First-principles data

Calculations on hexagonal Mo1 Se2 Te2 W1 in P-6m2, no. 187 with optB88-vdW yield a lowest optical phonon frequency at Γ (imaginary shown as negative) of 20.14 cm⁻¹.

Calculations on trigonal Ga1 In3 S1 Se3 in P3m1, no. 156 with r2SCAN+D3(BJ) yield an enthalpy of formation of -0.67 eV per atom.

With PET-OMAD-S (machine-learned potential), we obtain for InCuGa2O4 in P-6m2 a lowest optical phonon frequency at Γ (imaginary shown as negative) of 47.64 cm⁻¹.

With LDA, we obtain for orthorhombic ordered Sn0.4Ge0.2Si0.4 in Imm2, no. 44 an enthalpy of formation of 0.13 eV per atom.

With PBEsol, we obtain for rhombohedral Al2 Ga1 Sc1 Se6 in R3, no. 146 a hole effective mass (harmonic mean over directions) of 0.779 m₀.

With PBEsol, we obtain for InAl3N4 in Cm (remark: without LO-TO splitting) a highest phonon wavenumber at q = 0 (without LO–TO splitting) of 728 cm⁻¹.

With HSEsol, we obtain for a sheet of W2S3Se (remark: doubtful) an electron affinity χ of 3.39 eV.

With PBEsol, we obtain for CdCu2O3 in P3m1 (+1.6% biaxial strain in the (0001) plane) a strain perpendicular to the (0001) plane of -1.586 %.

With HSE06, we obtain for an ultrathin sheet of ordered Hf0.5Ti0.5O3 a calculated energy band gap of 3.79 eV.

Calculations on hexagonal Mo1 Se1 Te1 in P-6m2, no. 187 (+1.5% shear deformation between [11-20] and [0001]) with r2SCAN+rVV10 yield a lowest optical phonon frequency at Γ (imaginary shown as negative) of 23.88 cm⁻¹.

With PBE+D3(BJ), we obtain for In3GaTe4 in P3m1 (-3% biaxial strain in the (0001) plane) an electron effective mass m* of 0.31 m₀.

With EAM (force field), we obtain for cubic Co2 Fe1 Mg1 in Fm-3m, no. 225 a second-order elastic constant C11 of 126.8 GPa, a second-order elastic constant C12 of 129.1 GPa and a second-order elastic constant C44 of 23.98 GPa.

With B3LYP, we obtain for cubic perovskite potassium tin iodide in Pm-3m, no. 221 (using the RbSnI3 cell parameters) a calculated energy band gap of 1.48 eV.

With r2SCAN, we obtain for monoclinic Al1 I1 Mg1 Se2 in P2/m, no. 10 (remark: doubtful: it includes the strain energy of another functional's geometry) an enthalpy of formation of -0.88 eV per atom.

With AM05, we obtain for trigonal copper magnesium tin sulfide in P-3m1, no. 164 (2 GPa) an average volume per atom of 21.3 Å³/atom.

Calculations on Ge3Si3N8 in Cc (+2% biaxial strain in the (001) plane) with PBEsol yield an average volume per atom of 11.8 Å³/atom.

With r2SCAN+rVV10, we obtain for orthorhombic Pd1 Sn4 in Ccce, no. 68 a DOS within ~0.2 eV of E_F of 0.327 states/eV per atom.

With GW (G₀W₀@PBEsol), we obtain for hexagonal ordered W0.5Mo0.5O2 in P-6m2, no. 187 (-1% [1-100] uniaxial strain) a calculated minimum vertical band gap of 2.039 eV.

Calculations on tetragonal ordered HgSe0.5S0.5 in P-4m2, no. 115 (-1.2% (100) biaxial strain) with Stillinger-Weber (force field) yield a strain energy of 2.253 meV atom⁻¹ and an average in-plane stress (tensile positive) of -1.123 GPa.

With r2SCAN, we obtain for monoclinic Ag3 In2 Sn2 in C2/m, no. 12 (+2.25% shear deformation between [100] and [010]) a DOS within ~0.2 eV of E_F of 0.313 states/eV per atom.

Calculations on PbSrHfSnO6 in P4/mmm with HSE06@PBE yield a calculated energy band gap of 3.77 eV.

With PBE, we obtain for Sc4Ir7Co in C2/m (+1.6% uniaxial strain along [001]) (remark: doubtful: it includes the strain energy of another functional's geometry) a strain energy of -0.997 meV atom⁻¹.

With PET-MAD-S 1.6 (machine-learned potential), we obtain for LiZnPSe4 in I-4 (on the lattice of LiZnPS4) (remark: without LO-TO splitting) a highest phonon wavenumber at q = 0 (without LO–TO splitting) of 456 cm⁻¹.

With PBEsol, we obtain for monoclinic Mg3 Pb3 S4 Se2 in Cm, no. 8 an enthalpy of formation of -0.91 eV per atom.

Calculations on Fe3Co3Ni2 in Pmmm with PET-OMat-S (machine-learned potential) yield a bulk modulus B of 164 GPa.

Calculations on SiGe in R3m (+1.6% biaxial strain in the (0001) plane) with Tersoff (force field) yield a lowest optical phonon frequency at Γ (imaginary shown as negative) of 169.7 cm⁻¹.

Calculations on tetragonal Ga1 In2 N4 Y1 in I4/mmm, no. 139 with r2SCAN yield an average volume per atom of 12.5 Å³/atom.

Calculations on tetragonal Ba1 Ir1 O4 Sr1 in I4mm, no. 107 with SevenNet-l3i5 (machine-learned potential) yield a lowest optical phonon frequency at Γ (imaginary shown as negative) of 58.60 cm⁻¹.

Calculations on trigonal As2 Mg4 O9 in P-3c1, no. 165 (-2.4% (0001) biaxial strain) with r2SCAN yield a calculated energy band gap of 4.03 eV.

With PBE, we obtain for rhombohedral Al1 Bi1 Se3 in R3c, no. 161 (remark: without LO-TO splitting) a highest phonon wavenumber at q = 0 (without LO–TO splitting) of 274 cm⁻¹.

Calculations on rutile-type zirconium dioxide with SevenNet-l3i5 (machine-learned potential) yield a structural energy difference relative to the P21/c form of 56.41 meV atom⁻¹.

Calculations on SnSi3CGe3 in Pmm2 with r2SCAN yield a calculated energy band gap of 0.30 eV.